Zr on Al's site next to a vacancy of Al in wurtzite AlN [P63mc] (charge -1, spin 1/2, about C1 symmetry, nucleus: N with 3 Al at 1.87 to 1.89 Å, with the most spin) was studied in HSE06 hybrid DFT, where its net p spin on the atom (in its PAW sphere) equals 0.522 electrons. The complex formed by an oxygen monovacancy and an yttrium atom occupying a hafnium lattice site in ferroelectric orthorhombic hafnium oxide (charge +2, spin 1/2, on the O site with 3 Hf at a mean 2.10 Å, about C1 symmetry, nucleus: O with 3 Hf at 2.05 to 2.33 Å and 1 O at 2.30 Å, 2.3 Å from the atom with the most spin) was studied in HSE06 hybrid DFT (remark: the electron may be partly the host's own), where its net p spin on the atom (in its PAW sphere) equals 0.313 electrons. An indium atom occupying a zirconium lattice site in baddeleyite (zirconia) (charge +1, spin 1, about C1 symmetry, nucleus: O with 2 Zr at 2.08 to 2.13 Å and 1 O at 2.32 Å, 2.98 Å from the atom with the most spin) was studied in HSE06 hybrid DFT (remark: a lower, rearranged state exists), where its net p spin on the atom (in its PAW sphere) equals 0.541 electrons. The complex formed by a magnesium atom occupying a hafnium lattice site and a carbon atom occupying an oxygen lattice site in HfZrO4 (HZO) [Pc] (polar orthorhombic phase, Hf and Zr in alternate (001) planes, charge +1, spin 1/2, on the O site with 2 Hf and 1 Zr at a mean 2.11 Å, about C1 symmetry, nucleus: O with 1 C at 1.41 Å, 2 Zr at 2.17 to 2.34 Å and 1 Mg at 2.31 Å, 1.41 Å from the atom with the most spin) was studied in HSE06 hybrid DFT (remark: this charge is never the stable one), where its net p spin on the atom (in its PAW sphere) equals 0.052 electrons.